| Compound | Symmetry | System | Functional | Electron affinity (EA) [eV] |
|---|---|---|---|---|
| (11-20)-oriented CuInSSe surface | R3m, rhombohedral | d_slab = 4.0 Å | RPBE | 3.61 |